First-principles data

## C8H18N2O4 (No. 12)
r2SCAN+rVV10 results
average Bader volume of C: 7.9 Å^3
average Bader volume of H: 5.4 Å^3
average Bader volume of O: 17.2 Å^3
average Bader volume of N: 10.8 Å^3

## Ag5Au4Al (No. 2)
DFT (r2SCAN) results
average Bader volume of Ag: 16.2 Å^3
average Bader volume of Au: 20.3 Å^3
average Bader volume of Al: 9.2 Å^3

## BaCuF5 (Immm)
DFT (r2SCAN) results
C44: 9.0 GPa
C55: 14.5 GPa
C66: 29.6 GPa

## Na2SrCoV2O8 (No. 14)
hybrid DFT (HSE06) results
largest sphere-integrated Co moment magnitude: 2.62 μB

## Sn4SbTe3 (I4/mmm)
r2SCAN+rVV10 results
bulk modulus B: 49 GPa

## Rb2SnBr2Cl2 (No. 139)
r2SCAN+rVV10 results
EFG Vzz (Rb): -1.36 ×10²¹ V/m²
η of the EFG at Rb: 0.00
magnitude of the Rb quadrupole coupling constant: 4.40 MHz
Rb NQR frequency ν_NQR (highest line): 2.20 MHz
EFG Vzz (Sn): -1.45 ×10²¹ V/m²
η of the EFG at Sn: 0.00

## RbLi2CeBr6 (No. 148)
r2SCAN+U results
m(Ce): 1.01 μB

## MgHgS2 (No. 160)
DFT (r2SCAN) results
hole eff. mass (ab plane): 0.58 m_e
m*h,∥c: 5.4 m_e

## Ni2Si3 (P63/mmc)
DFT (r2SCAN) results
average interband contribution to Im(ε) in the 800–2500 nm range: 20

## K2ScPuO6 (No. 225)
r2SCAN shifted to the HSE06 gap results
static refractive index n(0): 2.24
ion-clamped dielectric constant: 5.03
index of refraction n for 589 nm light: 2.43
reciprocal dispersive power: 6.5
direct absorption edge (α = 1 μm⁻¹): 2.94 eV
calculated absorption threshold measured from the band-gap energy: 0.03 eV

## CaNiSi (P213)
DFT (r2SCAN) results
E_f: -0.58 eV per atom

## C4H8Br4Si (No. 114)
r2SCAN+rVV10 results
hole eff. mass (ab plane): 12 m_e
m*h,∥c: 6.8 m_e